Computed values

Calculations on rhombohedral FeFrF6 [No. 166] with r²SCAN (remark: without LO-TO splitting) yield a highest zone-center phonon frequency of 681 cm⁻¹.